Computed values

* PdSeTe in #31: rSCAN (remark: doubtful: it includes the strain energy of another functional's geometry) enthalpy of formation -0.28 eV/atom
* AsIn5Sb4 in #82: LAK enthalpy of formation -0.35 eV/atom
* MgPbSnTe3 in #156: PBEsol enthalpy of formation -0.48 eV/atom
* HfAu4Zn in F-43m: OFR2 enthalpy of formation 0.00 eV/atom
* Mo4Nb2Ta3 in #164: MACE-MPA-0 (machine-learned potential) enthalpy of formation -0.14 eV/atom
* AsCu3S4 in #7: PBEsol (remark: doubtful: it relaxed to a cell whose proportions differ from the given one's by over 8%) enthalpy of formation -0.19 eV/atom; vs measured: AsCu3S4 (enargite, Pmn21): formation enthalpy = -179 kJ/mol (298.15 K)
* Co2SnZr2 in #127: BEEF-vdW enthalpy of formation -0.41 eV/atom
* NbO6ScSr2 in #87: optPBE-vdW enthalpy of formation -3.42 eV/atom